Computed values

Q: What does r²SCAN give for Lu₅In₃ (P6₃/mcm)?
A: The minimum Lu–In interatomic distance is 3.08 Å.